DFT results

Calculations on a single adatom of Mo on Cu(100) with one quarter of its top-layer sites taken by In with r²SCAN+rVV10 (remark: the adatom is metastable, as it's lower once it enters or rearranges the surface; the adatom is partly embedded, or the surface buckles under it; functionals disagree on its spin; the added element's arrangement is assumed) yield a nearest Cu neighbor distance at the minimum-energy binding site of 2.54 angstrom, a height h at the preferred adsorption site, above the top atom of the clean surface of 1.50 angstrom, a Bader partial charge at the energetically preferred site of 0.34 e and an abs(μ_spin) on the adatom (Hirshfeld, lowest site) of 3.92 μ_B.